Calculated properties

At the RPBE-D3//r²SCAN+rVV10 level, Sn(iPr)(NMe2)3 adsorbed on α-cristobalite SiO2(101) with 4.9 single silanols per nm² (coverage 0.61 per nm², intact) (remark: the same calculation in r2SCAN+rVV10 missed its lab check; at best metastable, as a reacted form is lower in r2SCAN+rVV10) shows an adsorption energy (negative if bound) of -1.10 eV.

At the rev-vdW-DF2//r²SCAN+rVV10 level, SiH3(NMe2) adsorbed on Si(110), with one H on each top Si atom (coverage 0.80 per nm², intact) (remark: not checked against measurements) shows an adsorption energy (negative if bound) of -0.36 eV.